Calculated properties

Crystal & Space group & Theory & Result \\
\hline
BaB₂TeO₆ & R3̄, #148 & DFT (r2SCAN) & me* (DOS) 1.8 m₀; electron effective density of states (Nc) at 300 K 5.9e+19 cm^-3; energy separation to the next conduction band 1.26 eV; effective mass of holes 3.2 m₀; hole DOS mass mdh 7.6 m₀; NV (300 K) 5.2e+20 cm^-3 \\
KBaRhO₃ (potassium barium rhodium oxide) & C2/m, #12 & DFT (r2SCAN) & me* (DOS) 14 m₀; electron effective density of states (Nc) at 300 K 1.3e+21 cm^-3; CB1–CB2 separation within the CBM spin channel 0.00 eV; effective mass of holes 1.9 m₀; hole DOS mass mdh 7.5 m₀; NV (300 K) 5.1e+20 cm^-3 \\
Mg₂Ga₂SeS₄ & P3̄m1, #164 & r2SCAN+rVV10 & me* (DOS) 0.24 m₀; electron effective density of states (Nc) at 300 K 2.9e+18 cm^-3; energy separation to the next conduction band 0.29 eV; effective mass of holes 1.2 m₀; hole DOS mass mdh 2.8 m₀; NV (300 K) 1.2e+20 cm^-3 \\
Sr4MnSn3O12 & Im-3m & r2SCAN+U & me* (DOS) 3.9 m₀; electron effective density of states (Nc) at 300 K 1.9e+20 cm^-3; CB1–CB2 separation within the CBM spin channel 0.00 eV; effective mass of holes 2.5 m₀; hole DOS mass mdh 5.1 m₀; NV (300 K) 2.9e+20 cm^-3 \\